DFT results

crystal; case; functional; remark; result
amorphous indium zinc oxide with an atomic In:Zn ratio of 1:3; O atom (bonded to 2 In and 2 Zn at 1.96 to 2.16 Å), defect-free, quenched sample 7; HSE06 on r²SCAN geometries; "such values missed their lab check; a learned potential made the glass"; electric quadrupole coupling constant C_Q of the O-17 nucleus 1.93 MHz
clean NiSi(010) slab (Miller indices referred to the Pnma cell with b shortest); F atom (bonded to S, and to Ni of the surface) of intact adsorbed SF4, coverage 0.89 per nm²; PBEsol ΔSCF on r²SCAN+rVV10 geometries; "not checked against measurements; the thin slab distorts; the surface is metastable, as it has a lower form; at best metastable, as a reacted form is lower"; F 1s XPS chemical shift from F in the 1.66 Å F–S bond of gas-phase SF4 (work function of the adsorbate-free surface added) -4.12 eV